DFT results

clean TiN(100) surface, bis(ethylcyclopentadienyl)ruthenium adsorbed on a full inhibitor layer of octylphosphonic acid (bound by OctPO3H2 → PC8H18O3* + ½ H2; 5.0 per nm²), less one molecule per cell,, 1.78 nm² cell, gas at 10 Pa by transition-state theory on optB88-vdW//r2SCAN+rVV10 (remark: not checked against measurements; its electronic state is in doubt; with estimated vibrations) => log10 of the equilibrium fractional coverage by the intact molecule, ignoring reactions (250 °C) -8.0
Ru(0001), with a quarter layer of O in hcp hollows (2×2), reaction Hf(NMe2)4 → C8H23HfN4* + H* (by C-H scission, on the surface's metal atoms; Hf(NMe2)4 = tetrakis(dimethylamido)hafnium) at a full inhibitor layer of (dimethylamino)trimethylsilane (bound by SiMe3(NMe2) → SiC3H9* + C2H6N*; 1.1 per nm²), 1.76 nm² cell, gas at 10 Pa by transition-state theory on r2SCAN+rVV10 (remark: not checked against measurements; assumes that the H is carried off; the inhibitors move aside, over an unknown barrier; with estimated vibrations) => log10 of the net rate per site in s⁻¹, ignoring competing reactions (150 °C) -5.1, log10 of the net rate per site in s⁻¹, ignoring competing reactions (250 °C) -5.2, log10 of the net rate per site in s⁻¹, ignoring competing reactions (350 °C) -5.3
bare (110) face of tungsten, reaction MoCl5 → MoCl5* (between the inhibitors) at a full inhibitor layer of pinacolborane (bound by HBpin → BC6H12O2* + ½ H2; 2.7 per nm²), 1.48 nm² cell, gas at 10 Pa by transition-state theory on rev-vdW-DF2//r2SCAN+rVV10 (remark: not checked against measurements; each molecule is taken to wait as the bound ion; from a constrained structure, not a true saddle; the adsorbed precursor is ionized, so this holds only at about one per cell; the inhibitors move aside, over an unknown barrier; the top may be a constrained point on the way into the layer; with estimated vibrations) => log10 of the net rate per site in s⁻¹, ignoring competing reactions (250 °C) -0.5, log10 of the net rate per site in s⁻¹, ignoring competing reactions (400 °C) 1.9, log10 of the net rate per site in s⁻¹, ignoring competing reactions (550 °C) 1.5
OH-terminated monoclinic HfO2(-111) (2.3 terminal and 2.3 bridging OH nm⁻²), bis(ethylcyclopentadienyl)ruthenium adsorbed on a full inhibitor layer of aniline (bound by aniline + OH* → C6H6N* + H2O; 4.6 per nm²), less one molecule per cell,, 1.31 nm² cell by transition-state theory on ωB97M-V//r2SCAN+rVV10 (remark: not checked against measurements; with estimated vibrations) => Arrhenius activation energy of molecular desorption (250 °C) 0.84 eV, log10 of the rate constant of molecular desorption in s⁻¹ (150 °C) 8.3, log10 of the rate constant of molecular desorption in s⁻¹ (250 °C) 10.2, log10 of the rate constant of molecular desorption in s⁻¹ (350 °C) 11.5
methylated amorphous SiO2 as a model for SiOCH, with 2.8 Si–CH3 nm⁻² and 1.4 OH nm⁻², reaction O-H* + Ru(tmm)(CO)3 → O-Ru(CO)3(tmm·H)* (Ru(tmm)(CO)3 = tricarbonyl(trimethylenemethane)ruthenium) at a full inhibitor layer of (tert-butyl)(dimethylamino)dimethylsilane (bound by SiMe2(tBu)(NMe2) + H* → SiC6H15* + C2H7N; 0.7 per nm²), 1.45 nm² cell by rev-vdW-DF2//r2SCAN+rVV10 (remark: not checked against measurements; one patch of a glass that a learned potential made; the slab may have a lower form) => transition-state energy (relative to the separated reactants) 1.31 eV, activation barrier (from the adsorbed state) 1.83 eV, shift of the transition-state energy by the inhibitor (inhibited less uninhibited surface, each at its best site) 0.85 eV, reaction energy (from the separated reactants to the adsorbed products) 0.44 eV
bare (111) face of copper, reaction [C4H9S]* + Si(OH)(OtBu)3 → OH* + [C4H9S]Si(OtBu)3 (Si(OH)(OtBu)3 = tris(tert-butoxy)(hydroxy)silane) at a full inhibitor layer of butanethiol (bound by BuSH → C4H9S* + ½ H2; 6.1 per nm²), less one molecule per cell,, 1.48 nm² cell, gas at 10 Pa by transition-state theory on optB88-vdW//r2SCAN+rVV10 (remark: not checked against measurements; a surface atom is drawn up, over an unknown barrier; an inhibitor lifts off the surface, over an unknown barrier; from a constrained structure, not a true saddle; with estimated vibrations) => log10 of the rate constant of the reaction from the adsorbed state in s⁻¹ (250 °C) -17.9
disordered RuO2 on Ru(0001) with an OH density of 3.8 nm⁻² (ruthenium native-oxide model), reaction MoCl5 → MoCl4* + Cl* at a full inhibitor layer of aniline (bound by aniline + OH* → C6H6N* + H2O; 3.8 per nm²), 1.57 nm² cell, gas at 10 Pa by transition-state theory on r2SCAN+rVV10 (remark: not checked against measurements; from a constrained structure, not a true saddle; its electronic state is in doubt; one patch of a glass that a learned potential made; the adsorbed precursor is ionized, so this holds only at about one per cell; the top may be a constrained point on the way into the layer; with estimated vibrations) => log10 of the prefactor of the reaction from the adsorbed state in s⁻¹ (400 °C) 12.2, log10 of the rate constant of the reaction from the adsorbed state in s⁻¹ (400 °C) 5.1